| Compound | Symmetry | Functional | CBM effective mass [m_0] |
|---|---|---|---|
| rhombohedral Lu<sub>3</sub>InS<sub>6</sub> | No. 146 | WC | 0.72 |